First-principles data

* Pb3C2Ge (Cm): PBEsol volume per atom 22.3 Å³/atom